Computed values

We ran HSE06 on SnGaAg$_{4}$ in C2/m and found that its electronic DOS in a window of about ±0.4 eV centered on the Fermi energy is 0.259 states/eV per atom.

When a (10$\bar{1}$0)-oriented BiNaK$_{2}$ surface in P6$_{3}$/mmc (14.8 Å film) is calculated with r2SCAN, the electron work function is 2.46 eV.

We ran HISS on Cu$_{2}$Pd$_{2}$Ba$_{3}$ in C2/m and found that its electronic DOS in a window of about ±0.2 eV centered on the Fermi energy is 0.341 states/eV per atom.

When a Sb$_{Mo}$ center in MoTaN in P4/nmm (1 in 8) is calculated with r2SCAN, the electronic DOS in a window of about ±0.4 eV centered on the Fermi energy is 0.265 states/eV per atom.

We ran MS0 on a (110)-oriented InAu$_{5}$Ca$_{4}$ surface in P4/mmm (10.1 Å film) and found that its electron work function is 3.03 eV.

When an Ag$_{Cu}$ center in CuRh$_{3}$ in I4/mmm (1 in 8) is calculated with PBEsol, the substitution energy E$_{sub}$ is 0.87 eV.

When SnCd$_{2}$Ag$_{4}$GeS$_{8}$ in Pm is calculated with HSE06, the density is 4.767 g cm⁻³, the ⟨d$_{NN}$⟩ is 2.401 angstrom, the a is 6.716 angstrom, the lattice constant b is 7.963 angstrom, the length of lattice vector c is 7.191 angstrom and the lattice parameter β (conventional cell) is 90.22 deg.

We ran optB86b-vdW on a N$_{B}$ center in MnB$_{2}$ in P6/mmm (1 in 16) and found that its electronic DOS in a window of about ±0.4 eV centered on the Fermi energy is 0.383 states/eV per atom, its net spin magnetization integrated over the cell is 0.001 μB and its highest spin magnetic moment among all atomic sites is 2.134 μB.

We ran HSE06 on NiRuTi$_{2}$Sb$_{2}$ in I$\bar{4}$2d and found that its computed E$_{g}$ is 0.77 eV.

When ordered MgSe$_{0.5}$Te$_{0.5}$ in Cm is calculated with HSE06, the computed width of the largest electronic gap close to E$_{F}$ is 2.970 eV and the computed energy gap between occupied and unoccupied states is 2.970 eV.

When a (110)-oriented Bi$_{2}$GaIn$_{6}$ surface in C2/m (9.3 Å film) is calculated with PBEsol, the computed E$_{g}$ is 0.00 eV.

We ran LDA on B2 YAl and found that its computed E$_{g}$ is 0.00 eV.

Measurements on KIO3 (P1) find an optical gap of 4.02 eV (single crystal, 298 K, optical absorption edge). When KIO$_{3}$ in R3c is calculated with HSE06, the computed width of the largest electronic gap close to E$_{F}$ is 4.273 eV and the computed energy gap between occupied and unoccupied states is 4.273 eV.

We ran SOGGA on ZnLi$_{2}$SiSe$_{2}$Te$_{2}$ in C2 and found that its computed E$_{g}$ is 1.37 eV.

We ran r²SCAN+D4 on the (10-10) surface of MgCd3Zn2S6 in P31m (12.0 Å film) and found that its electron affinity (EA) is 3.83 eV.

We ran vdW-DF-C09 on a neutral V$_{P}$ center in La$_{2}$SrP$_{2}$N$_{6}$ in P$\bar{1}$ (33-atom cell, from the pure elements) (remark: doubtful: it includes the strain energy of another functional's geometry) and found that its formation energy E$_{f}$ is 4.83 eV.

We ran optPBE-vdW on NiMnCuGeO₆ in R3 (remark: not the ground state; doubtful: it includes the strain energy of another functional's geometry) and found that its formation enthalpy is -1.37 eV per atom.

We ran PBEsol on a P$_{Al}$ center in rhombohedral AlBiO$_{3}$ in R3c (12.5% P) (remark: doubtful) and found that its computed width of the largest electronic gap close to E$_{F}$ is 1.676 eV.

When a Ga$_{Zn}$ center (6-fold site) in Zn$_{2}$Ta in P6$_{3}$/mmc (4.17% Ga) is calculated with HSE06 (remark: doubtful: the average over energy may be far from the value at the Fermi level itself, and can even change the other way), the electronic DOS in a window of about ±0.4 eV centered on the Fermi energy is 0.344 states/eV per atom.

When the (001) surface of Ta2MoGe2Si4 in C2 (13.2 Å film) is calculated with r2SCAN, the ⟨d$_{NN}$⟩ is 2.536 angstrom, the slab thickness d between the centres of the outermost atoms is 11.49 angstrom and the shortest interatomic distance is 2.496 angstrom.

When Al$_{3}$CuAg$_{2}$W$_{2}$ in P4mm is calculated with optB86b-vdW, the electronic DOS in a window of about ±0.4 eV centered on the Fermi energy is 0.602 states/eV per atom.

When a (100)-oriented SnMg$_{7}$ surface in I4/mmm (4.5 Å film) is calculated with optB88-vdW (remark: doubtful: it includes the strain energy of another functional's geometry), the E$_{surf}$ is 0.81 J/m2.

When Al$_{3}$Zn$_{3}$As$_{2}$PS$_{3}$ in Cm is calculated with PET-OMat-S (machine-learned potential), the incompressibility is 67 GPa.

When Au substituting for Mg (site 2 of 2) in beta-MgMoO4 in C2/m (1 in 4) is calculated with PBEsol+SOC, the net spin magnetization integrated over the cell is 0.957 μB, the highest spin magnetic moment among all atomic sites is 0.470 μB and the maximum magnitude of the site-projected orbital moment is 0.126 μB.